Computed values

Compound	System	Theory	Remark	Result
freestanding HfO2 membrane with (100) faces and 6 cation layers, derived from the antipolar orthorhombic Pbca polymorph	indexed in a 10.0 × 5.2 × 5.0 Å basis, double-sided replacement of oxygen with NH, 2 per side per 26 Å² cell	HSE06 on r2SCAN+rVV10 geometries	not checked against measurements; the bare film is only metastable	surface functionalization energy per O replaced by NH (from the bare film, reactant NH3, byproduct H2O, negative if downhill) 0.804 eV
a free-standing (011) film of 6 cation layers cut from polar orthorhombic (Pca21) ZrO2	polar axis c, with 1 × (F⁻ added on the positive face and O replaced by F on the negative face) per 38 Å² cell	r2SCAN+rVV10	not checked against measurements; the bare film is only metastable	surface charge-pair formation energy E_f with respect to the clean film (per pair, HF in, H2O out, favorable if negative) -4.175 eV; ionization potential change ΔI compared with the bare slab (bulk valence band top to vacuum level, both faces averaged) 1.05 eV
freestanding Hf0.5Zr0.5O2 membrane with (001) faces and 6 cation layers, derived from the polar oIII polymorph (Pca2_1)	polar c axis, alternating Hf and Zr planes, 1 O per 26 Å² cell on each surface replaced by 2 Cl apiece, surfaces labeled by the as-cut polarization	LDA on r2SCAN+rVV10 geometries	not checked against measurements; the film left that phase as it relaxed, and what it became depends on the search; rough, as the bare film leaves this phase	surface reaction energy for HCl on the bare film, per O swapped for 2 Cl with H2O eliminated (negative if downhill) -1.229 eV